Q: What does MACE-MPA-0 (machine-learned potential) give for ScBiO3 (space group Cm, no. 8)?
A: The heat of formation is -2.43 eV per atom.

Task: estimate the PET-OMat-S+D3(BJ) (machine-learned potential) result for Sc4InAl2N7 (space group R3m, no. 160).
Answer: heat of formation -1.53 eV per atom